Computed values

When ordered PbSe0.8Te0.2 [C2/m] is calculated with DFT-PBE (remark: doubtful: it includes the strain energy of another functional's geometry), the E_form is -0.52 eV atom⁻¹.